DFT results

1. the gas-phase dissociative electron attachment e⁻ + Rh(C5Me5)(CO)2 → Rh(C5Me5)(CO)⁻ + CO: B2GP-PLYP-D3(BJ)//ωB97X-D3(BJ) (remark: not checked against measurements) minimum energy thermochemically required for the reaction at 0 K 1.17 eV
2. electron-attachment-induced cleavage of vapor-phase InH2 into neutral InH and the atomic hydrogen anion: ωB97M-V//ωB97X-D3(BJ) (remark: not checked against measurements) minimum energy thermochemically required for the reaction at 0 K 0.69 eV
3. H⁻ + GaHCl⁺ ion-pair channel of gas-phase GaH2Cl under electron impact: ωB97M-V//ωB97X-D3(BJ) (remark: not checked against measurements) minimum energy thermochemically required for the reaction at 0 K 10.05 eV
4. dissociative ionization of gaseous SiH2I into SiHI + H⁺ + 2 e⁻ by electron impact: CCSD(T)//ωB97X-D3(BJ) (remark: not checked against measurements) minimum energy thermochemically required for the reaction at 0 K 16.09 eV
5. the gas-phase dissociative ionization e⁻ + AlMeI2 → AlI2 + CH3⁺ + 2 e⁻: CCSD(T)//ωB97X-D3(BJ) (remark: not checked against measurements) minimum energy thermochemically required for the reaction at 0 K 13.22 eV
6. gas-phase dissociative ionization e⁻ + Ni(MeCp)H → Ni(MeCp)⁺ + H + 2 e⁻: B2GP-PLYP-D3(BJ)//ωB97X-D3(BJ) (remark: not checked against measurements; a ground state's spin is unsure) minimum energy thermochemically required for the reaction at 0 K 9.45 eV
7. gas-phase dissociative electron attachment e⁻ + GaCl(OiPr) → GaCl + OiPr⁻: PBE0-D3(BJ)//ωB97X-D3(BJ) (remark: not checked against measurements) minimum energy thermochemically required for the reaction at 0 K -0.13 eV
8. the gas-phase dissociative electron attachment e⁻ + RuOF4 → RuF4⁻ + O: ωB97M-V//ωB97X-D3(BJ) (remark: not checked against measurements; unsure, as CCSD(T) disagrees) minimum energy thermochemically required for the reaction at 0 K -1.37 eV